Computed values

[r2SCAN on HSE06 geometries] ordered Hf₀.₅Zr₀.₅O₂ in #7, (Y_{Zr}–Hᵢ) defect complex, polar orthorhombic phase, Hf and Zr in alternate (001) planes, charge +1, spin 1/2, about C1 symmetry, nucleus: O with 2 Hf at 2.06 to 2.33 Å, 1 Zr at 2.20 Å and 1 O at 2.34 Å, 2.34 Å from the atom with the most spin (remark: a lower, rearranged state exists; in a test radical the isotropic part was over 25% off the all-electron value): isotropic ¹⁷O hyperfine coupling a = -56.7 MHz, axial ¹⁷O hyperfine coupling b (A∥ = a + 2b) = -54.1 MHz
[PBEsol] diffusion of chlorine in bulk copper (remark: the same calculation in r2SCAN missed its lab check): energy of the pair of substitutional Cl and a vacancy on Cu sites above the most stable state of Cl there = 0.47 eV